Computed values

hybrid DFT (HSE06) run on BiSr2H2 (I4/mmm) finished: formation energy per atom = -0.75 eV per atom
DFT (LDA) run on PbMgSeTe (R3m) finished: formation energy per atom = -0.71 eV per atom
PET-OMat-S (machine-learned potential) run on YLiTe2 (P4/mmm) finished: formation energy per atom = -1.24 eV per atom
DFT-PBEsol run on Al3GaZn2O8 (R-3m) finished: formation energy per atom = -2.48 eV per atom
OFR2 run on potassium oxide (P4_2/mnm) finished: formation energy per atom = -1.00 eV per atom [experiment: K2O (anti-fluorite, Fm-3m): formation enthalpy = -86.4 kcal/mol (298 K)]
hybrid DFT (HSE06) run on Al4Cu2Rh (I4/mmm) (remark: doubtful: it includes the strain energy of another functional's geometry) finished: formation energy per atom = -0.48 eV per atom
DFT (r2SCAN) run on Au10SnGe (P-1) finished: formation energy per atom = 0.05 eV per atom
DFT (r2SCAN) run on CsAg2RhCl6 (R-3) finished: formation energy per atom = -1.07 eV per atom
vdW-DF-C09 run on Al4CuIr2Ru (P4mm) (remark: doubtful: it includes the strain energy of another functional's geometry) finished: formation energy per atom = -0.68 eV per atom
optB88-vdW run on AgAsO3 (C2/m) finished: formation energy per atom = -0.98 eV per atom
r2SCAN+D3(BJ)-ATM run on Mg3Zn2S4Te (P1) (remark: doubtful: it includes the strain energy of another functional's geometry) finished: formation energy per atom = -1.27 eV per atom
DFT (r2SCAN) run on AgLiIn2Se4 (I-4) finished: formation energy per atom = -0.79 eV per atom